Computed values

Within PBEsol ΔSCF on r2SCAN+rVV10 geometries, a C atom (in C3H8HfN; bonded to 3 H and C) of the adsorbed product of the step O-H* + (O)2Hf(NEtMe)2* → (O)3Hf(NEtMe)* + HNEtMe (earlier: Hf(NEtMe)4 binds at O-H and loses NEtMe as HNEtMe, then the grafted group loses NEtMe as HNEtMe to another O-H) on surface-hydroxylated m-HfO₂(001) (7.6 OH_br/nm²) (coverage = 0.95/nm2) (remark: not checked against measurements; the product may have lower forms) is found to have a core-level C 1s binding-energy shift (relative to C bonded to 3 H and C in gaseous Hf(NEtMe)4) of -0.14 eV.
Within RPBE ΔSCF on r2SCAN+rVV10 geometries, a C atom (bonded to 3 H and Zn; one of 2 alike) of intact adsorbed ZnMe2 on bare TiN(100) (coverage 0.86 per nm²) (remark: not checked against measurements; the hole is probably overscreened in this small cell) is found to have a core-level C 1s binding-energy shift (relative to C bonded to 3 H and Zn in gaseous ZnMe2, after adding the adsorbate-free surface's work function) of -2.48 eV.
Within r2SCAN ΔSCF on r2SCAN+rVV10 geometries, a C atom (bonded to 3 H and C; one of 8 alike) of intact adsorbed Ti(OiPr)4 on a-Al₂O₃ with OH coverage of 7.2 nm⁻² (coverage = 0.45/nm2) (remark: not checked against measurements; one small patch, and a learned potential made the glass; the surface is metastable, as it has a lower form; a bond of the surface opens) is found to have a core-level C 1s binding-energy shift (relative to C bonded to 3 H and C in gaseous Ti(OiPr)4) of -0.03 eV, an initial-state part of the C 1s shift (relative to C bonded to 3 H and C in gaseous Ti(OiPr)4) of 0.60 eV and a final-state (screening) part of the C 1s shift (relative to C bonded to 3 H and C in gaseous Ti(OiPr)4) of -0.63 eV.
Within HSE06 ΔSCF on r2SCAN+rVV10 geometries, a C atom (in C4H12HfN2; bonded to 3 H and N; C-N 1.47 Å; one of 3 alike) of the adsorbed product of the step Hf(NMe2)3* → Hf(NMe2)2* + NMe2* (earlier: Hf(NMe2)4 dissociates at its bond to NMe2) on bare wurtzite ZnO(10-10) (coverage 0.75 per nm²) (remark: not checked against measurements; bonds had lengthened beforehand, which the equation doesn't show; the product may have lower forms) is found to have a core-level C 1s binding-energy shift (relative to C bonded to 3 H and N in gaseous Hf(NMe2)4, a mean over 8 such atoms) of -0.24 eV.
A C atom (bonded to H and 2 C; C-C 1.37 to 1.44 Å) of intact adsorbed MgCp2 on dried amorphous SiO2, with strained, exposed Si and 1.4 free OH per nm² (coverage 0.69 per nm²) was studied in r2SCAN ΔSCF on r2SCAN+rVV10 geometries (remark: not checked against measurements; one small patch, and a learned potential made the glass; the surface is metastable, as it has a lower form; partly dissociated, with a bond stretched by over 18%; at best metastable, as a reacted form is lower), where its core-level C 1s binding-energy shift (relative to C bonded to H, 2 C and Mg in gaseous MgCp2) equals 1.31 eV, its initial-state part of the C 1s shift (relative to C bonded to H, 2 C and Mg in gaseous MgCp2) equals 2.05 eV and its final-state (screening) part of the C 1s shift (relative to C bonded to H, 2 C and Mg in gaseous MgCp2) equals -0.74 eV.
Within r2SCAN ΔSCF, the La-C pair (LaHf–CO) in ordered Hf₀.₅Zr₀.₅O₂ in Pc, No. 7 (polar orthorhombic phase, Hf and Zr in alternate (001) planes, charge -1, on the O site with 2 Hf at 2.12 to 2.24 Å and 2 Zr at 2.15 to 2.26 Å, atom: C with 1 O at 1.55 Å, 2 Zr at 2.12 to 2.36 Å, 1 Hf at 2.13 Å and 1 La at 2.47 Å, part of the defect) (remark: such values missed their lab check) is found to have a core-level C 1s binding-energy shift (relative to C on O's site at charge -2) of 2.59 eV, an initial-state part of the C 1s shift (relative to C on O's site at charge -2) of 2.35 eV and a final-state (screening) part of the C 1s shift (relative to C on O's site at charge -2) of 0.24 eV.
A C atom (in C3H9Si; bonded to 3 H and Si; one of 3 alike) of the adsorbed product of the step O-H* + SiMe3(NMe2) → O-SiMe3* + HNMe2 on (0001) surface of β-Si₃N₄ with OH and NH coverages of 6.0 and 6.0 nm⁻² (coverage = 0.67/nm2) was studied in HSE06 ΔSCF on r2SCAN+rVV10 geometries (remark: not checked against measurements; the surface is metastable, as it has a lower form; the product may have lower forms), where its core-level C 1s binding-energy shift (relative to C bonded to 3 H and Si in gaseous SiMe3(NMe2)) equals -0.01 eV.
A C atom (bonded to 3 H and N; one of 8 alike) of intact adsorbed Zr(NMe2)4 on bare (100)-oriented germanium surface with asymmetric dimers in a primitive (2×2) pattern (coverage = 0.78/nm2) was studied in HSE06 ΔSCF on r2SCAN+rVV10 geometries (remark: not checked against measurements), where its core-level C 1s binding-energy shift (relative to C bonded to 3 H and N in gaseous Zr(NMe2)4, a mean over 8 such atoms) equals -0.43 eV.